Computed values

At the r2SCAN level, the point defect Cl_i in orthorhombic IrSi (Pnma) (another low-energy configuration, Cl with 2 Si and 3 Ir neighbors and 0.74 Å from the closest Si site of the perfect crystal, host Si pushed off-site) shows a shortest Cl-Si distance of 2.21 Å and a shortest Cl-Ir distance of 2.24 Å.